Calculations on Na3AsBr6 (P21/c) with r2SCAN+rVV10 yield a conduction-band density-of-states effective mass of 1.6 mₑ, an effective density of states for electrons at T = 300 K of 5.1e+19 cm^-3, an energy offset of the second conduction band from the first of 0.02 eV, a valence-band hole effective mass of 3.7 mₑ, a m*_DOS,h of 8.0 mₑ and a valence-band effective DOS at 300 K of 5.7e+20 cm^-3.
Calculations on BaSnO3 (C2/c) with DFT-r2SCAN yield a conduction-band density-of-states effective mass of 0.44 mₑ, an effective density of states for electrons at T = 300 K of 7.3e+18 cm^-3, an energy offset of the second conduction band from the first of 1.86 eV, a valence-band hole effective mass of 12 mₑ, a m*_DOS,h of 13 mₑ and a valence-band effective DOS at 300 K of 1.1e+21 cm^-3.
With r2SCAN+U+rVV10, we obtain for Rb₃Mn₂Br₂Cl₅ (I4/mmm, no. 139) a conduction-band density-of-states effective mass of 3.4 mₑ, an effective density of states for electrons at T = 300 K of 1.6e+20 cm^-3, an energy distance to the next-lowest conduction band with the same spin orientation of 0.00 eV, a valence-band hole effective mass of 4.0 mₑ, a m*_DOS,h of 5.4 mₑ and a valence-band effective DOS at 300 K of 3.2e+20 cm^-3.
With DFT-r2SCAN, we obtain for Cs₂PdH₆ (Fm3̄m, no. 225) a conduction-band density-of-states effective mass of 2.2 mₑ, an effective density of states for electrons at T = 300 K of 7.9e+19 cm^-3, an energy offset of the second conduction band from the first of 1.53 eV, a valence-band hole effective mass of 3.1 mₑ, a m*_DOS,h of 12 mₑ and a valence-band effective DOS at 300 K of 1.1e+21 cm^-3.
Calculations on RbKVSeS₂ (C2/m, no. 12) with r2SCAN+rVV10 yield a conduction-band density-of-states effective mass of 2.8 mₑ, an effective density of states for electrons at T = 300 K of 1.2e+20 cm^-3, an energy offset of the second conduction band from the first of 0.41 eV, a valence-band hole effective mass of 4.0 mₑ, a m*_DOS,h of 8.9 mₑ and a valence-band effective DOS at 300 K of 6.7e+20 cm^-3.
Calculations on C6H10N2O4 (Ibam) with r2SCAN+rVV10 yield a conduction-band density-of-states effective mass of 9.7 mₑ, an effective density of states for electrons at T = 300 K of 7.5e+20 cm^-3, an energy offset of the second conduction band from the first of 0.16 eV, a valence-band hole effective mass of 4.9 mₑ, a m*_DOS,h of 4.2 mₑ and a valence-band effective DOS at 300 K of 2.2e+20 cm^-3.
Calculations on FrGdPo₂ (R3̄m, no. 166) with r2SCAN+rVV10 yield a conduction-band density-of-states effective mass of 0.97 mₑ, an effective density of states for electrons at T = 300 K of 2.4e+19 cm^-3, an energy distance to the next-lowest conduction band with the same spin orientation of 0.14 eV, a valence-band hole effective mass of 0.55 mₑ, a m*_DOS,h of 1.1 mₑ and a valence-band effective DOS at 300 K of 2.8e+19 cm^-3.
Calculations on Rb₅AuI₄ (I4/mmm, no. 139) with r2SCAN+rVV10 yield a conduction-band density-of-states effective mass of 1.7 mₑ, an effective density of states for electrons at T = 300 K of 5.3e+19 cm^-3, an energy offset of the second conduction band from the first of 0.99 eV, a valence-band hole effective mass of 3.3 mₑ, a m*_DOS,h of 6.3 mₑ and a valence-band effective DOS at 300 K of 4e+20 cm^-3.
With DFT-r2SCAN, we obtain for LaInOSe₂ (Aem2, no. 39) a conduction-band density-of-states effective mass of 1.5 mₑ, an effective density of states for electrons at T = 300 K of 4.6e+19 cm^-3, an energy offset of the second conduction band from the first of 0.17 eV, a valence-band hole effective mass of 1.3 mₑ, a m*_DOS,h of 2.3 mₑ and a valence-band effective DOS at 300 K of 8.9e+19 cm^-3.
Calculations on C₃₀H₂₈N₆NiO₄S₂ (P1̄, no. 2) with r2SCAN+rVV10 yield a conduction-band density-of-states effective mass of 5.4 mₑ, an effective density of states for electrons at T = 300 K of 3.2e+20 cm^-3, an energy offset of the second conduction band from the first of 0.24 eV, a valence-band hole effective mass of 22 mₑ, a m*_DOS,h of 10 mₑ and a valence-band effective DOS at 300 K of 8e+20 cm^-3.
Calculations on SrCaIn₂Br₆ (R3, no. 146) with r2SCAN+rVV10 yield a conduction-band density-of-states effective mass of 3.0 mₑ, an effective density of states for electrons at T = 300 K of 1.3e+20 cm^-3, an energy offset of the second conduction band from the first of 0.04 eV, a valence-band hole effective mass of 4.3 mₑ, a m*_DOS,h of 5.8 mₑ and a valence-band effective DOS at 300 K of 3.5e+20 cm^-3.
With r2SCAN+rVV10, we obtain for Rb2PbUSe4 (P2/m) a conduction-band density-of-states effective mass of 4.6 mₑ, an effective density of states for electrons at T = 300 K of 2.4e+20 cm^-3, an energy distance to the next-lowest conduction band with the same spin orientation of 0.13 eV, a valence-band hole effective mass of 2.2 mₑ, a m*_DOS,h of 4.8 mₑ and a valence-band effective DOS at 300 K of 2.6e+20 cm^-3.
Calculations on CsHg₂Br₅ (P2₁/m, no. 11) with r2SCAN+rVV10 yield a conduction-band density-of-states effective mass of 0.44 mₑ, an effective density of states for electrons at T = 300 K of 7.3e+18 cm^-3, an energy offset of the second conduction band from the first of 0.41 eV, a valence-band hole effective mass of 6.1 mₑ, a m*_DOS,h of 12 mₑ and a valence-band effective DOS at 300 K of 1e+21 cm^-3.
With r2SCAN+rVV10, we obtain for C₁₈H₁₆F₄N₂ (P1̄, no. 2) a conduction-band density-of-states effective mass of 7.1 mₑ, an effective density of states for electrons at T = 300 K of 4.8e+20 cm^-3, an energy offset of the second conduction band from the first of 0.04 eV, a valence-band hole effective mass of 5.6 mₑ, a m*_DOS,h of 6.1 mₑ and a valence-band effective DOS at 300 K of 3.7e+20 cm^-3.
With DFT-r2SCAN, we obtain for Ca₂AlRuO₆ (P4/mmm, no. 123) a conduction-band density-of-states effective mass of 7.7 mₑ, an effective density of states for electrons at T = 300 K of 5.4e+20 cm^-3, an energy distance to the next-lowest conduction band with the same spin orientation of 0.00 eV, a valence-band hole effective mass of 1.3 mₑ, a m*_DOS,h of 6.9 mₑ and a valence-band effective DOS at 300 K of 4.6e+20 cm^-3.
Calculations on PaO(AsO₄) (C2/c, no. 15) with DFT-r2SCAN yield a conduction-band density-of-states effective mass of 32 mₑ, an effective density of states for electrons at T = 300 K of 4.5e+21 cm^-3, an energy offset of the second conduction band from the first of 0.00 eV, a valence-band hole effective mass of 2.3 mₑ, a m*_DOS,h of 8.3 mₑ and a valence-band effective DOS at 300 K of 6e+20 cm^-3.
With r2SCAN+rVV10, we obtain for Fr₂PtH₂ (I4/mmm, no. 139) a conduction-band density-of-states effective mass of 0.90 mₑ, an effective density of states for electrons at T = 300 K of 2.1e+19 cm^-3, an energy offset of the second conduction band from the first of 1.76 eV, a valence-band hole effective mass of 1.7 mₑ, a m*_DOS,h of 9.8 mₑ and a valence-band effective DOS at 300 K of 7.7e+20 cm^-3.
With r2SCAN+rVV10, we obtain for C₁₄H₁₂N₂NiO₄ (P2₁/c, no. 14) a conduction-band density-of-states effective mass of 25 mₑ, an effective density of states for electrons at T = 300 K of 3.1e+21 cm^-3, an energy offset of the second conduction band from the first of 0.00 eV, a valence-band hole effective mass of 4.4 mₑ, a m*_DOS,h of 8.6 mₑ and a valence-band effective DOS at 300 K of 6.3e+20 cm^-3.
Calculations on BOF (Cm, no. 8) with r2SCAN+rVV10 yield a conduction-band density-of-states effective mass of 7.1 mₑ, an effective density of states for electrons at T = 300 K of 4.8e+20 cm^-3, an energy offset of the second conduction band from the first of 1.96 eV, a valence-band hole effective mass of 2.5 mₑ, a m*_DOS,h of 9.1 mₑ and a valence-band effective DOS at 300 K of 6.9e+20 cm^-3.
With DFT-r2SCAN, we obtain for Cu₃O₂F₂ (P2₁/c, no. 14) a conduction-band density-of-states effective mass of 10 mₑ, an effective density of states for electrons at T = 300 K of 8.3e+20 cm^-3, an energy distance to the next-lowest conduction band with the same spin orientation of 0.00 eV, a valence-band hole effective mass of 3.4 mₑ, a m*_DOS,h of 6.7 mₑ and a valence-band effective DOS at 300 K of 4.4e+20 cm^-3.
With r2SCAN+U, we obtain for rutile NiF₂ (P4₂/mnm, no. 136) a conduction-band density-of-states effective mass of 2.4 mₑ, an effective density of states for electrons at T = 300 K of 9.2e+19 cm^-3, an energy distance to the next-lowest conduction band with the same spin orientation of 0.40 eV, a valence-band hole effective mass of 2.4 mₑ, a m*_DOS,h of 7.3 mₑ and a valence-band effective DOS at 300 K of 4.9e+20 cm^-3.
Calculations on FrCmCl₄ (P1̄, no. 2) with r2SCAN+rVV10 yield a conduction-band density-of-states effective mass of 23 mₑ, an effective density of states for electrons at T = 300 K of 2.7e+21 cm^-3, an energy distance to the next-lowest conduction band with the same spin orientation of 0.04 eV, a valence-band hole effective mass of 6.5 mₑ, a m*_DOS,h of 7.6 mₑ and a valence-band effective DOS at 300 K of 5.2e+20 cm^-3.
With r2SCAN+rVV10, we obtain for Fr₂KHoCl₆ (Fm3̄m, no. 225) a conduction-band density-of-states effective mass of 0.39 mₑ, an effective density of states for electrons at T = 300 K of 6.1e+18 cm^-3, an energy offset of the second conduction band from the first of 0.11 eV, a valence-band hole effective mass of 3.2 mₑ, a m*_DOS,h of 11 mₑ and a valence-band effective DOS at 300 K of 9.4e+20 cm^-3.
With r2SCAN+rVV10, we obtain for BSF (P21/m) a conduction-band density-of-states effective mass of 1.7 mₑ, an effective density of states for electrons at T = 300 K of 5.5e+19 cm^-3, an energy offset of the second conduction band from the first of 2.13 eV, a valence-band hole effective mass of 0.56 mₑ, a m*_DOS,h of 2.6 mₑ and a valence-band effective DOS at 300 K of 1.1e+20 cm^-3.
With DFT-r2SCAN, we obtain for Ba₃PbO₄ (C2/m, no. 12) a conduction-band density-of-states effective mass of 1.5 mₑ, an effective density of states for electrons at T = 300 K of 4.7e+19 cm^-3, an energy offset of the second conduction band from the first of 0.17 eV, a valence-band hole effective mass of 0.67 mₑ, a m*_DOS,h of 0.85 mₑ and a valence-band effective DOS at 300 K of 2e+19 cm^-3.
With r2SCAN+rVV10, we obtain for C10H10N2O3 (P-1) a conduction-band density-of-states effective mass of 2.3 mₑ, an effective density of states for electrons at T = 300 K of 8.6e+19 cm^-3, an energy offset of the second conduction band from the first of 0.44 eV, a valence-band hole effective mass of 3.8 mₑ, a m*_DOS,h of 5.3 mₑ and a valence-band effective DOS at 300 K of 3.1e+20 cm^-3.
With r2SCAN+rVV10, we obtain for RbIn₅Br₆ (C2/m, no. 12) a conduction-band density-of-states effective mass of 0.50 mₑ, an effective density of states for electrons at T = 300 K of 8.9e+18 cm^-3, an energy offset of the second conduction band from the first of 0.61 eV, a valence-band hole effective mass of 0.52 mₑ, a m*_DOS,h of 0.58 mₑ and a valence-band effective DOS at 300 K of 1.1e+19 cm^-3.
Calculations on Li₅BiS₄ (Immm, no. 71) with DFT-r2SCAN yield a conduction-band density-of-states effective mass of 1.1 mₑ, an effective density of states for electrons at T = 300 K of 2.8e+19 cm^-3, an energy offset of the second conduction band from the first of 0.23 eV, a valence-band hole effective mass of 0.58 mₑ, a m*_DOS,h of 2.8 mₑ and a valence-band effective DOS at 300 K of 1.2e+20 cm^-3.
With DFT-r2SCAN, we obtain for Y4PdO7 (P-1) a conduction-band density-of-states effective mass of 2.2 mₑ, an effective density of states for electrons at T = 300 K of 8.2e+19 cm^-3, an energy offset of the second conduction band from the first of 1.59 eV, a valence-band hole effective mass of 2.6 mₑ, a m*_DOS,h of 7.4 mₑ and a valence-band effective DOS at 300 K of 5.1e+20 cm^-3.
Calculations on Cs₂Rb₄BiSb (P6̄m2, no. 187) with r2SCAN+rVV10 yield a conduction-band density-of-states effective mass of 0.15 mₑ, an effective density of states for electrons at T = 300 K of 1.4e+18 cm^-3, an energy offset of the second conduction band from the first of 1.99 eV, a valence-band hole effective mass of 2.6 mₑ, a m*_DOS,h of 6.4 mₑ and a valence-band effective DOS at 300 K of 4e+20 cm^-3.
With DFT-r2SCAN, we obtain for MnAlCm3S7 (P63) a conduction-band density-of-states effective mass of 8.5 mₑ, an effective density of states for electrons at T = 300 K of 6.3e+20 cm^-3, an energy distance to the next-lowest conduction band with the same spin orientation of 0.00 eV, a valence-band hole effective mass of 5.2 mₑ, a m*_DOS,h of 5.6 mₑ and a valence-band effective DOS at 300 K of 3.4e+20 cm^-3.
With r2SCAN+rVV10, we obtain for TaOBr₃ (C2/m, no. 12) a conduction-band density-of-states effective mass of 5.3 mₑ, an effective density of states for electrons at T = 300 K of 3.1e+20 cm^-3, an energy offset of the second conduction band from the first of 0.00 eV, a valence-band hole effective mass of 1.8 mₑ, a m*_DOS,h of 3.7 mₑ and a valence-band effective DOS at 300 K of 1.8e+20 cm^-3.